DFT results

| compound | system | functional | remark | result |
|---|---|---|---|---|
| bond scission of adsorbed CHNH₂ that gives CHNH* and H* on ruthenium (101̄1) | - | rev-vdW-DF2 | this method missed its lab check | activation barrier from the adsorbed reactant 0.67 eV |
| bond scission of adsorbed SiH₃F that gives SiH₃* and F* on molybdenum (110) | - | RPBE//rev-vdW-DF2 | it probably has a faster way to split | activation barrier from the adsorbed reactant 1.49 eV; energy of the transition state relative to the gas-phase reactant -0.37 eV |
| the reaction CH2OH* → CH2* + OH* on Rh(211) | - | r²SCAN+rVV10//rev-vdW-DF2 | the same calculation in rev-vdW-DF2 missed its lab check; the slab's lower magnetic state isn't used | activation barrier from the adsorbed reactant 0.89 eV |
| the reaction Ir(hfac)(CO)* → Ir(hfac)* + CO* on Ir(111) | hfac: hexafluoroacetylacetonate | RPBE//rev-vdW-DF2 | the top lies below the separated reactants or products | activation barrier from the adsorbed reactant -0.59 eV |